Simulation summary

[r2SCAN] Ca2LaFeO6 (R-3), Mn substituting for Fe, 1 in 4 (remark: not the ground state; doubtful): substitution energy E_sub = -0.82 eV
[BEEF-vdW] Ge3Si8Sn5 (P1), substitutional Pb impurity at the Si site (site 5 of 8), 1 of 16 replaced (remark: doubtful: it includes the strain energy of another functional's geometry): substitution energy E_sub = 1.04 eV
[PET-OMAD-S (machine-learned potential)] Pt2CuAl (P4/mmm), Si substituting for Al, 1 in 8: substitution energy E_sub = 0.99 eV
[r2SCAN] CoTa2 (I4/mcm), substitutional Al impurity at the Co site, 1 of 8 replaced: substitution energy E_sub = 0.42 eV
[SevenNet-0 (machine-learned potential)] Al3N7Sc4 (C2/m), substitutional Zn impurity at the Al site (site 1 of 2), 1 of 9 replaced: substitution energy E_sub = 3.03 eV
[r2SCAN+rVV10] cesium arsenide (Cs3As) (P63cm), substitutional S impurity at the As site, 1 of 6 replaced: substitution energy E_sub = -1.50 eV
[r2SCAN+D3(BJ)-ATM] Bi2Cu2LaO4S2 (C2/m), substitutional I impurity at the S site, 1 of 8 replaced: substitution energy E_sub = -0.33 eV
[HSE06] As2C2Nb3Ti (P3m1), substitutional Zr impurity at the Ti site, 1 of 4 replaced: substitution energy E_sub = -0.02 eV